Calculated properties

Q: What does PBEsol+SOC give for LiFeZrSnO6 (R3) (remark: not the ground state; doubtful)?
A: The hole mass (harmonic mean over directions) is 2.438 m_e.

Q: What does LDA give for Cs2GeP2 (Ibam) ((100)-plane biaxial strain: -1.2%)?
A: The energy relative to the unstrained cell is 1.844 meV/atom and the mean in-plane stress, positive in tension is -0.757 GPa.